Simulation summary

- monoclinic Ca₃Ir₂Si₄ (C2/m): DFT-r2SCAN cell parameter a 11.07 Å, lattice parameter b 4.144 Å, lattice constant c 8.017 Å
- tetragonal Nb₇V (I4/mmm), neutral vacancy on the Nb sublattice (v(Nb)) (next to 12 Nb and 2 V), in the vanadium-rich limit, using a cell of 32 atoms: r2SCAN+rVV10 formation energy 3.10 eV
- CuAsSe2 (Pna21), (100) surface, 3.8 Å film: DFT-HSE06 surface energy 0.08 J/m^2
- tetragonal NpSbTe (P4/nmm), neutral vacancy on the Te sublattice (V(Te)), calculated in a cell of 24 atoms: DFT-r2SCAN (remark: doubtful: the run may have ended in a false, metastable or unconverged electronic or spin state) electronic DOS in a window of about ±0.4 eV centered on the Fermi energy 0.479 states/eV per atom, spin polarization around the Fermi energy 56.70 %, total spin magnetic moment of the cell 31.62 Bohr magnetons, max. atomic spin moment ms 3.915 Bohr magnetons
- hexagonal SrCaGe (P6̄2m), (101̄0) face, 13.9 Å slab: DFT-HSE06 (remark: doubtful) E_vac − EF 2.40 eV
- tetragonal Pt₅Au (P4/mmm), Ni incorporated on the Pt sublattice (Ni(Pt)) (site 3 of 3), Ni doping level: 10%: DFT (LDA) electronic DOS in a window of about ±0.4 eV centered on the Fermi energy 1.318 states/eV per atom, spin polarization around the Fermi energy -7.93 %, total spin magnetic moment of the cell 0.979 Bohr magnetons, max. atomic spin moment ms 0.459 Bohr magnetons
- orthorhombic K₂Ni₃S₄ (Fddd), (010) face, 5.0 Å slab: DFT-r2SCAN avg. NN distance rNN 2.339 Å, separation of the film's two opposite outermost atomic planes 3.581 Å, minimum distance between any two atoms 2.093 Å
- orthorhombic Cu₃AsS₄ (Pmn2₁): DFT-PBEsol electronic DOS in a window of about ±0.4 eV centered on the Fermi energy 0.211 states/eV per atom
- trigonal Ni₆BSi₂ (P31m), neutral vacancy on the Si sublattice (V(Si)), calculated in a cell of 27 atoms: DFT (LDA) electronic DOS in a window of about ±0.4 eV centered on the Fermi energy 0.673 states/eV per atom
- tetragonal LiSbO₂ (P4/nmm): DFT-HSE06 reciprocal of the direction-averaged inverse hole effective mass 0.475 m₀
- hexagonal V₄InC₂Sb (P6̄m2), Zn incorporated on the In sublattice (Zn(In)), 1 of 4 replaced: DFT-r2SCAN electronic DOS in a window of about ±0.4 eV centered on the Fermi energy 0.735 states/eV per atom
- ZrAuGaSn (Pmmm), neutral Ga-on-Au antisite, 32-atom cell, from the pure elements: PET-OMAD-S (machine-learned potential) formation energy 0.29 eV
- tetragonal BaCuAs (I4₁md): HISS calculated max. energy gap near EF 0.993 eV, calculated HOMO-LUMO energy gap ΔEHL 0.993 eV
- tetragonal Y₄ScS₄ (I4/m): DFT-PBEsol electronic DOS in a window of about ±0.2 eV centered on the Fermi energy 0.597 states/eV per atom, isotropic shear modulus μ (Hill approximation) 45.86 GPa, E_Hill 117.5 GPa, elastic tensor component C11 168.3 GPa, elastic tensor component C12 61.10 GPa, elastic tensor component C13 31.07 GPa
- trigonal Ga₆Se₅S (P3m1), Hg incorporated on the Ga sublattice (Hg(Ga)) (site 4 of 6), 1 of 24 replaced: rVV10 (remark: doubtful) total spin magnetic moment of the cell 0.233 Bohr magnetons, max. atomic spin moment ms 0.019 Bohr magnetons
- tetragonal ScRuGa₅ (P4/mmm), Ta incorporated on the Sc sublattice (Ta(Sc)), 1 of 4 replaced: r2SCAN+SOC electronic DOS in a window of about ±0.4 eV centered on the Fermi energy 0.347 states/eV per atom
- orthorhombic CdHgZnS₃ (Pmm2), In incorporated on the Zn sublattice (In(Zn)) (site 2 of 2), 1 of 4 replaced: DFT-r2SCAN substitution energy 1.08 eV
- rhombohedral RuIrNi₂Al₄ (R3̄m), Cu incorporated on the Ir sublattice (Cu(Ir)), 1 of 4 replaced: optB88-vdW (remark: doubtful: it includes the strain energy of another functional's geometry) substitution energy 1.37 eV
- rhombohedral Hf₂AlN (R3̄m), neutral vacancy on the Hf sublattice (V(Hf)), 28-atom supercell, elemental reference states: DFT-PBEsol formation energy 2.82 eV
- trigonal Au₂In₆Sn (P3̄m1): SevenNet-0 (machine-learned potential) bulk modulus K 40 GPa
- tetragonal Ti₂Co₂Cu (P4/mbm): PET-OMat-S (machine-learned potential) formation enthalpy -0.24 eV/atom
- tetragonal Y₂Pt₅Si₂ (P4/mmm), neutral vacancy on the Pt sublattice (V(Pt)) (next to 2 Si), calculated in a cell of 36 atoms: DFT-PBEsol electronic DOS in a window of about ±0.4 eV centered on the Fermi energy 0.377 states/eV per atom
- SrSi2-type barium silicide, neutral Si interstitial (Siᵢ), calculated in a cell of 24 atoms: DFT-r2SCAN largest atomic shift in the host crystal 1.261 Å
- Nb5Si3 (P63/mcm): rev-vdW-DF2 electronic DOS in a window of about ±0.4 eV centered on the Fermi energy 0.712 states/eV per atom